Calculated properties

PBE0@PBE predicts that HfSi2N4 (Pm) has a calculated bandgap of 4.47 eV.